SiO2 (amorphous, dried, strained and exposed Si, free OH: 1.4/nm²), intact adsorbed iPrOH, coverage 0.69 per nm² by r2SCAN on r2SCAN+rVV10 geometries (remark: one small patch, and a learned potential made the glass; the surface is metastable, as it has a lower form; at best metastable, as a reacted form is lower) => vacuum level with the adsorbate relative to that of the adsorbate-free surface -1.12 eV
adsorbate-free Si(100) with buckled Si-Si dimers in a p(2×2) arrangement, intact adsorbed AlMe2(OiPr), coverage 0.85 per nm² by r2SCAN on r2SCAN+rVV10 geometries (remark: at best metastable, as a reacted form is lower) => vacuum level with the adsorbate relative to that of the adsorbate-free surface -0.49 eV
hydroxylated monoclinic HfO2(-111), with 2.3 terminal OH and 2.3 bridging OH per nm², reacted SOCl2 (split into ClOS (on Hf and O) and Cl (on Hf)), coverage 0.76 per nm² by r2SCAN on r2SCAN+rVV10 geometries (remark: other products may be lower) => vacuum level with the adsorbate relative to that of the adsorbate-free surface 0.17 eV
amorphous Al2O3 with 7.2 OH per nm², intact adsorbed SiH2Cl2, coverage 0.90 per nm² by r2SCAN on r2SCAN+rVV10 geometries (remark: one small patch, and a learned potential made the glass; the surface is metastable, as it has a lower form; a bond of the surface opens) => vacuum level with the adsorbate relative to that of the adsorbate-free surface 0.45 eV